First-principles data

Be2Cd2STe3 (Pmm2, #25) by r2SCAN → lowest optical phonon at the zone centre (negative if imaginary) 28.31 cm⁻¹, mean lattice thermal conductivity at 300 K 2.765 W/(m K), mean lattice thermal conductivity at 300 K with a single isotope of each element 2.817 W/(m K)
LaScSe2 (R3m, #160) by HSE06 → lowest optical phonon at the zone centre (negative if imaginary) 121.7 cm⁻¹
YTiIr2Al (I-4m2, #119) by HSE06 → lowest optical phonon at the zone centre (negative if imaginary) 103.8 cm⁻¹
Hf4SnPbAs6 (I-42m, #121), at the lattice parameters of Hf4PbGeAs6 by PET-OMat-S (machine-learned potential) → lowest optical phonon at the zone centre (negative if imaginary) 55.25 cm⁻¹
B20 RuGe (P213, #198), -3% [001] uniaxial strain, lateral dimensions fixed by PET-OMat-S (machine-learned potential) → lowest optical phonon at the zone centre (negative if imaginary) 104.5 cm⁻¹
2H-MoTe2 (P63/mmc), +1.2% shear strain between [11-20] and [0001] by r2SCAN+rVV10 → lowest optical phonon at the zone centre (negative if imaginary) 23.41 cm⁻¹
FeGa2Te4 (P-42m, #111) by MACE-MPA-0 (machine-learned potential) (remark: not the ground state) → lowest optical phonon at the zone centre (negative if imaginary) 58.57 cm⁻¹
BeCdSn2Sb4 (I-4) by r2SCAN → lowest optical phonon at the zone centre (negative if imaginary) 48.09 cm⁻¹